First-principles data

compound & space group & system & functional & remark & result \\
\hline
orthorhombic TaCoBa4O8 & Cmmm & cesium substituting for barium (site 2 of 2), 1/12 substitution & PBE0 & doubtful: the step to a band edge, which was taken from another method's bands, may not hold here & calculated largest energy gap near the Fermi level 0.872 eV \\
LiHfPtAl intermetallic & F$\bar{4}$3m, No. 216 & $\mathrm{Zn_{Al}}$, 1 of 8 replaced & HSE06 & - & calculated largest energy gap near the Fermi level 1.654 eV; calculated E$_{gap}$ (HOMO-LUMO) 0.000 eV; max. atomic spin moment m$_s$ 0.098 Bohr magnetons \\